Computed values

Crystal  Symmetry  Case  Method  Remark  Result
o-HfO2  Pca21  Si replacing Hf complexed with Ti replacing Hf (SiHf–TiHf), charge +1, spin 1/2, about C1 symmetry, nucleus: O with 3 Hf at 2.00 to 2.23 Å, 2.79 Å from the atom with the most spin  PBEsol on HSE06 geometries  a lower, rearranged state exists; the electron may be partly the host's own  isotropic part of the ¹⁷O hyperfine tensor -4.84 MHz; uniaxial hyperfine constant b of the oxygen-17 nucleus (A∥ = a + 2b) -8.74 MHz; ¹⁷O quadrupole coupling constant 1.66 MHz; Voronoi spin population of the atom 0.054 electrons
alpha-Al2O3  R-3c  F replacing O complexed with N replacing O (FO–NO), charge -1, spin 1/2, about C1 symmetry, nucleus: O with 4 Al at 1.86 to 1.90 Å, 1.87 Å from the atom with the most spin  PBEsol on HSE06 geometries  this charge is never the stable one  isotropic part of the ¹⁷O hyperfine tensor -96.9 MHz; uniaxial hyperfine constant b of the oxygen-17 nucleus (A∥ = a + 2b) -4.91 MHz; Voronoi spin population of the atom 0.049 electrons
HfZrO4  Pc  Al on Zr's site next to Ti on Hf's site, polar orthorhombic phase, Hf and Zr in alternate (001) planes, charge 0, spin 1/2, about C1 symmetry, nucleus: O with 1 Al at 1.98 Å, 1 Zr at 2.03 Å and 1 Hf at 2.14 Å, 2.47 Å from the atom with the most spin  DD-PBE0 on HSE06 geometries  a lower, rearranged state exists  isotropic part of the ¹⁷O hyperfine tensor -16.7 MHz; uniaxial hyperfine constant b of the oxygen-17 nucleus (A∥ = a + 2b) -17.0 MHz; ¹⁷O quadrupole coupling constant -1.32 MHz; Voronoi spin population of the atom 0.100 electrons
hexagonal La2O3  -  Ni replacing La (NiLa), charge +1, spin 2, about Cs symmetry, nucleus: O with 1 Ni at 1.86 Å and 3 La at 2.52 to 2.67 Å, 1.86 Å from the atom with the most spin, mean of 2 alike  HSE06  a lower, rearranged state exists  isotropic part of the ¹⁷O hyperfine tensor -13.4 MHz; uniaxial hyperfine constant b of the oxygen-17 nucleus (A∥ = a + 2b) 3.95 MHz; ¹⁷O quadrupole coupling constant -3.45 MHz; EFG asymmetry parameter η 0.49; Voronoi spin population of the atom 0.274 electrons; s-projected spin magnetization within the atom's PAW sphere 0.008 electrons
rutile (TiO2)  -  Tc replacing Ti (TcTi), charge -1, spin 1, about D2h symmetry, nucleus: O with 2 Ti at 1.87 to 1.94 Å and 1 Tc at 2.05 Å, 2.05 Å from the atom with the most spin, mean of 4 alike  DD-PBE0 on HSE06 geometries  -  isotropic part of the ¹⁷O hyperfine tensor -0.33 MHz; uniaxial hyperfine constant b of the oxygen-17 nucleus (A∥ = a + 2b) -2.62 MHz; ¹⁷O quadrupole coupling constant -2.62 MHz; Voronoi spin population of the atom 0.040 electrons
monoclinic ZrO2  -  N replacing O complexed with Y replacing Zr (NO–YZr), charge +3, spin 1/2, on the O site with 3 Zr at a mean 2.09 Å, about C1 symmetry, nucleus: O with 1 N at 1.36 Å and 3 Zr at 2.26 to 2.41 Å, 1.36 Å from the atom with the most spin  HSE06  -  isotropic part of the ¹⁷O hyperfine tensor -13.7 MHz; uniaxial hyperfine constant b of the oxygen-17 nucleus (A∥ = a + 2b) -22.3 MHz; ¹⁷O quadrupole coupling constant -12.3 MHz; EFG asymmetry parameter η 0.40; Voronoi spin population of the atom 0.115 electrons; s-projected spin magnetization within the atom's PAW sphere 0.002 electrons
zircon-type ZrSiO4  -  F replacing O complexed with N replacing O (FO–NO), charge +1, spin 1/2, about Cs symmetry, nucleus: O with 1 Si at 1.63 Å and 2 Zr at 2.12 to 2.30 Å, 2.78 Å from the atom with the most spin, mean of 2 alike  DD-PBE0 on HSE06 geometries  -  isotropic part of the ¹⁷O hyperfine tensor -10.2 MHz; uniaxial hyperfine constant b of the oxygen-17 nucleus (A∥ = a + 2b) -4.43 MHz; ¹⁷O quadrupole coupling constant -2.72 MHz; Voronoi spin population of the atom 0.025 electrons
cubic Y2O3  Ia-3  Zn on Y's site, charge -2, spin 1/2, on the Y site with 6 O at a mean 2.28 Å, about C1 symmetry, nucleus: O with 1 Zn at 2.00 Å and 3 Y at 2.24 to 2.29 Å, 2.0 Å from the atom with the most spin  DD-PBE0 on HSE06 geometries  this charge is never the stable one  isotropic part of the ¹⁷O hyperfine tensor -40.7 MHz; uniaxial hyperfine constant b of the oxygen-17 nucleus (A∥ = a + 2b) -6.87 MHz; ¹⁷O quadrupole coupling constant -2.54 MHz; Voronoi spin population of the atom 0.050 electrons
rutile GeO2  P42/mnm  Os replacing Ge (OsGe), charge +1, spin 3/2, about D2h symmetry, nucleus: O with 3 Ge at 1.88 to 1.90 Å, 3.92 Å from the atom with the most spin, mean of 8 alike  r2SCAN on HSE06 geometries  the ground state is unsure; in a test radical the isotropic part was over 25% off the all-electron value  isotropic part of the ¹⁷O hyperfine tensor -0.84 MHz; uniaxial hyperfine constant b of the oxygen-17 nucleus (A∥ = a + 2b) -0.38 MHz
MgO  Fm-3m  Sc on Mg's site next to a vacancy of Mg, charge 0, spin 1/2, about Cs symmetry, nucleus: O with 5 Mg at 2.00 to 2.06 Å, 3.06 Å from the atom with the most spin, mean of 2 alike  DD-PBE0 on HSE06 geometries  HSE06, which gave the structure, may spread the hole too far  isotropic part of the ¹⁷O hyperfine tensor -3.33 MHz; uniaxial hyperfine constant b of the oxygen-17 nucleus (A∥ = a + 2b) -3.86 MHz; ¹⁷O quadrupole coupling constant 1.18 MHz; Voronoi spin population of the atom 0.020 electrons
c-In2O3  -  Ga replacing In complexed with Zn replacing In (GaIn–ZnIn), charge 0, spin 1/2, on the In site with 6 O at a mean 2.18 Å and the In site with 6 O at a mean 2.19 Å, about C1 symmetry, nucleus: O with 1 Ga at 2.12 Å and 2 In at 2.21 to 2.31 Å, with the most spin  PBEsol on HSE06 geometries  a lower, rearranged state exists  isotropic part of the ¹⁷O hyperfine tensor -24.4 MHz; uniaxial hyperfine constant b of the oxygen-17 nucleus (A∥ = a + 2b) -85.8 MHz; ¹⁷O quadrupole coupling constant -7.47 MHz; Voronoi spin population of the atom 0.586 electrons
ZnO  -  Ag replacing Zn complexed with Li replacing Zn (AgZn–LiZn), charge -1, spin 1/2, about Cs symmetry, nucleus: O with 1 Li at 1.92 Å and 3 Zn at 1.93 Å, 4.6 Å from the atom with the most spin  HSE06  -  isotropic part of the ¹⁷O hyperfine tensor -1.55 MHz; uniaxial hyperfine constant b of the oxygen-17 nucleus (A∥ = a + 2b) -1.43 MHz; ¹⁷O quadrupole coupling constant 3.09 MHz; EFG asymmetry parameter η 0.05; Voronoi spin population of the atom 0.007 electrons; site-projected net spin of p character (PAW sphere) 0.007 electrons
monoclinic Ga2O3  -  Be replacing Ga complexed with Zr replacing Ga (BeGa–ZrGa), charge +1, spin 1/2, on the Ga site with 4 O at a mean 1.84 Å and the Ga site with 6 O at a mean 2.00 Å, about C1 symmetry, nucleus: O with 1 Be at 1.61 Å and 2 Ga at 1.83 to 1.95 Å, 2.67 Å from the atom with the most spin  HSE06  -  isotropic part of the ¹⁷O hyperfine tensor -2.66 MHz; uniaxial hyperfine constant b of the oxygen-17 nucleus (A∥ = a + 2b) -3.92 MHz; ¹⁷O quadrupole coupling constant 5.52 MHz; EFG asymmetry parameter η 0.43; Voronoi spin population of the atom 0.020 electrons; s-projected spin magnetization within the atom's PAW sphere 0.001 electrons
hafnon (HfSiO4)  -  Ge replacing Hf (GeHf), charge +1, spin 1/2, about C1 symmetry, nucleus: O with 1 Si at 1.67 Å and 1 Hf at 2.16 Å, with the most spin  DD-PBE0 on HSE06 geometries  -  isotropic part of the ¹⁷O hyperfine tensor -49.4 MHz; uniaxial hyperfine constant b of the oxygen-17 nucleus (A∥ = a + 2b) -118 MHz; ¹⁷O quadrupole coupling constant -13.0 MHz; Voronoi spin population of the atom 0.755 electrons
sinoite (Si2N2O)  -  Al replacing Si complexed with F replacing O (AlSi–FO), charge -1, spin 1/2, about C1 symmetry, nucleus: O with 2 Si at 1.62 to 1.63 Å, 3.9 Å from the atom with the most spin  PBEsol on HSE06 geometries  this charge is never the stable one  isotropic part of the ¹⁷O hyperfine tensor -11.0 MHz; uniaxial hyperfine constant b of the oxygen-17 nucleus (A∥ = a + 2b) -0.67 MHz; ¹⁷O quadrupole coupling constant -5.06 MHz; Voronoi spin population of the atom 0.006 electrons
rutile SnO2  -  In replacing Sn complexed with In replacing Sn (InSn–InSn), charge 0, spin 1, about Cs symmetry, nucleus: O with 2 Sn at 2.16 to 2.18 Å and 1 In at 2.30 Å, 3.33 Å from the atom with the most spin  HSE06  -  isotropic part of the ¹⁷O hyperfine tensor -25.4 MHz; uniaxial hyperfine constant b of the oxygen-17 nucleus (A∥ = a + 2b) -65.6 MHz; ¹⁷O quadrupole coupling constant -13.6 MHz; EFG asymmetry parameter η 0.26; Voronoi spin population of the atom 0.897 electrons; s-projected spin magnetization within the atom's PAW sphere 0.013 electrons